Computed values

When Fe2AlO4 spinel (No. 227) is calculated with DFT (LDA), the density of states N(E) averaged over approximately E_F ± 0.4 eV is 0.481 states/eV per atom, the spin polarization P close to the Fermi level is -55.63 % and the largest local spin magnetic moment μ_spin is 3.622 μB.
When the (100) surface plane of PdAuSn8 (No. 21) (6.6 Å film) is calculated with DFT (r2SCAN), the work function Φ is 4.0 eV.
When Pt4GeSi3 (Pm) is calculated with DFT (PBEsol), the density of states N(E) averaged over approximately E_F ± 0.4 eV is 0.262 states/eV per atom.
We ran HSE06@PBE on the (100) surface plane of YAgTe2 (No. 113) (6.9 Å film) and found that its CBM depth below vacuum is 3.7 eV.
We ran PBE+D3 on the Se(P) defect in InAlPSb (No. 160) (1 in 7) and found that its ΔE_sub is 0.1 eV.
We ran DFT (PBE) on Mg3Li2Au (P-3m1) and found that its density of states N(E) averaged over approximately E_F ± 0.4 eV is 0.340 states/eV per atom.
When MgZnO2 (R3m) is calculated with DFT (PBEsol) (remark: doubtful: it includes the strain energy of another functional's geometry), the E_f is -2.1 eV/atom.
We ran DFT (PBEsol) on the (11-20) surface plane of GaBP2 (No. 160) (3.5 Å film) and found that its calculated min. direct gap is 1.538 eV.
We ran vdW-DF-cx on the (11-20) surface plane of B2NP (No. 160) (7.2 Å film) (remark: doubtful: it includes the strain energy of another functional's geometry) and found that its surface formation energy is 0.9 J/m2.
When the C(N) defect (site 5 of 8) in Ge3Si3N8 (No. 9) (1 in 16) is calculated with DFT (PBEsol), the ΔE_sub is 3.3 eV.
When InGaCuO4 (No. 160) is calculated with HSEsol, the largest local spin magnetic moment μ_spin is 0.775 μB.
When the (001) surface of scheelite-type YAsO4 (I41/a) (11.1 Å film) is calculated with vdW-DF, the CBM depth below vacuum is 3.3 eV.